[DFT-r2SCAN] Mg2CdZnO4 (P4/mmm), neutral Cd-on-Zn antisite, 32-atom cell, from the pure elements: E_form = 0.58 eV
[rev-vdW-DF2] WMoTe4 (P-6m2), neutral Te interstitial, under -1.5% of biaxial strain in the (0001) plane, 24-atom cell, from the pure elements: E_form = 4.19 eV
[WC] CoNiSi4 (R-3m), neutral Si vacancy defect (VSi) (10-fold site), pure-element reservoirs, 24-atom supercell (remark: doubtful: it includes the strain energy of another functional's geometry): E_form = 2.44 eV
[PET-OMat-S (machine-learned potential)] ordered Ga0.75Al0.25As (P3m1), neutral Al-on-Ga antisite (AlGa) (site 2 of 3), pure-element reservoirs, 32-atom supercell: E_form = -0.29 eV